DLPNO-CCSD(T)/CBS//B3LYP-D4 plus ωB97M-V/SMD solvation run on Si(NHSiH3)2F-NHSiH3 + H2O reaction in aqueous solution (Si–N cleavage, silicon nitride cluster model), associative reaction in pure water with 3 more waters included explicitly (remark: this method missed its lab check) finished: Gibbs energy of the reactant complex relative to the separated reactants (25 °C) = 24.8 kJ/mol, Gibbs energy of the first transition state relative to the separated reactants (Si-O forms, 25 °C) = 46.6 kJ/mol, Gibbs energy of the first intermediate relative to the separated reactants (adduct, 25 °C) = 39.2 kJ/mol, Gibbs energy of the second transition state relative to the separated reactants (3 H transfers, 25 °C) = 80.6 kJ/mol, Gibbs energy of the second intermediate relative to the separated reactants (adduct, 25 °C) = 17.0 kJ/mol, Gibbs energy of the third transition state relative to the separated reactants (Si-N breaks, 25 °C) = 18.2 kJ/mol
PBE0-D3(BJ)/SMD//B3LYP-D4 run on the aqueous cleavage of the Si-O bond of SiF2-O in the ring SiF2O(SiH2O)2 (a cluster model of strained SiO2) by HF2⁻, 3 further explicit waters, etchant at 1 mol/L, associative path (remark: this method missed its lab check) finished: Gibbs energy of the reactant complex relative to the separated reactants (25 °C) = 25.0 kJ/mol, Gibbs energy of the first transition state relative to the separated reactants (Si-F forms, 25 °C) = 30.6 kJ/mol, Gibbs energy of the first intermediate relative to the separated reactants (adduct, 25 °C) = 11.4 kJ/mol, Gibbs energy of the second transition state relative to the separated reactants (Si-O forms and H transfer, 25 °C) = 25.2 kJ/mol, Gibbs energy of the second intermediate relative to the separated reactants (adduct, 25 °C) = 10.9 kJ/mol, Gibbs energy of the third transition state relative to the separated reactants (2 H transfers, 25 °C) = 20.0 kJ/mol
ωB97M-V/SMD//B3LYP-D4 run on aqueous cleavage of the B-N bond of B(NH2)(OH)-NHB(NH2)2 (a cluster model of boron nitride) by F⁻, 3 additional explicit H₂O, etchant at 1 mol L⁻¹, associative reaction path (remark: this method missed its lab check) finished: Gibbs energy of the reactant complex relative to the separated reactants (25 °C) = 32.6 kJ/mol, Gibbs energy of the first transition state relative to the separated reactants (B-F forms, 25 °C) = 79.6 kJ/mol, Gibbs energy of the first intermediate relative to the separated reactants (adduct, 25 °C) = 69.4 kJ/mol, Gibbs energy of the second transition state relative to the separated reactants (H transfer, 25 °C) = 90.0 kJ/mol, Gibbs energy of the second intermediate relative to the separated reactants (adduct, 25 °C) = 85.9 kJ/mol, Gibbs energy of the third transition state relative to the separated reactants (B-N breaks, 25 °C) = 93.7 kJ/mol
LC-ωPBE-D3(BJ)/SMD//B3LYP-D4 run on Si(OSiH3)2(SiH3)-H + HF2⁻ (Si-H cleavage in water, Si native oxide cluster model), 3 additional explicit H₂O, etchant at 1 mol L⁻¹, associative reaction path (remark: this method missed its lab check) finished: Gibbs energy of the reactant complex relative to the separated reactants (25 °C) = 37.9 kJ/mol, Gibbs energy of the first transition state relative to the separated reactants (Si-O forms and H transfer, 25 °C) = 82.3 kJ/mol, Gibbs energy of the first intermediate relative to the separated reactants (adduct, 25 °C) = 74.2 kJ/mol, Gibbs energy of the second transition state relative to the separated reactants (Si-F forms, Si-O breaks and H transfer, 25 °C) = 100.2 kJ/mol, Gibbs energy of the second intermediate relative to the separated reactants (adduct, 25 °C) = 38.6 kJ/mol, Gibbs energy of the third transition state relative to the separated reactants (Si-H breaks and H transfer, 25 °C) = 65.1 kJ/mol